akimotoite (MgSiO$_3$) (R$\bar{3}$, #148), [0001] axis strained uniaxially by -1% by HSE06@PBE → theoretical direct gap E$_g$,dir 8.097 eV; vs experiment: unstrained MgSiO3 (enstatite, Pbca): band gap = 8.8 eV (300 K, normal-incidence specular reflectance)
Rb$_4$SnO$_4$ (P$\bar{1}$, #2), under uniaxial strain of +3% in the [100] direction, other dimensions fixed by WC → ΔE vs. the undeformed cell 3.483 meV atom⁻¹, uniaxial stress (+ tensile, − compressive) 1.614 GPa
O3-NaCoO$_2$ (R$\bar{3}$m, #166) by PET-OMat-S (machine-learned potential) → volume per atom 9.6 A^3/atom
ZrTi$_3$O$_8$ (P2/m, #10), +1.5% equibiaxial strain in (100) by DFT-PBE → unit-cell parameter a 4.614 Å, cell parameter along the b axis 3.102 Å, length of lattice vector c 9.557 Å, density 4.405 g/cc, mean nearest-neighbour distance 1.993 Å, shortest O–X distance (X in the first shell) 1.977 Å
Zr$_2$TiMoSi$_8$ (P2, #3), [100] axis strained uniaxially by -1% by DFT-PBE → maximum first-shell Si–neighbour separation r$_{max}$ 2.951 Å, avg. transverse strain ε$_T$ 0.259 %
GeTiCSn (Pmm2) by MACE-MPA-0 (machine-learned potential) (remark: doubtful: it relaxed to a cell whose proportions differ from the given one's by over 8%; without LO-TO splitting) → top zone-centre optical mode 547 1/cm
cubic SrTiO$_3$ (Pm$\bar{3}$m, #221) by DFT (LDA) → density 5.334 g/cc, mean nearest-neighbour distance 2.085 Å, unit-cell parameter a 3.851 Å, average nearest-neighbor distance at the 12-coordinate Sr site 2.723 Å; vs experiment: density = 5.13 g/cm³ (synthetic), a = 3.9 Å (cubic)
Ba$_2$Ni$_5$Ge$_4$ (C2/m, #12), -1.6% equibiaxial strain in (010) by DFT-PBEsol → volume per atom 18.1 A^3/atom